Simulation summary

Pb3Se2Te [P-3m1, #164] by PBE → energy of formation -0.51 eV per atom
In2BAlN4 [Cm, #8] by vdW-DF2 (remark: doubtful: it includes the strain energy of another functional's geometry) → energy of formation -0.37 eV per atom
Sn4S5Te3 [Cm, #8] by AM05 (remark: doubtful: it includes the strain energy of another functional's geometry) → energy of formation -0.21 eV per atom
Ti3Hf2O10 [R-3m, #166] by r2SCAN+rVV10 (remark: doubtful: it includes the strain energy of another functional's geometry) → energy of formation -3.45 eV per atom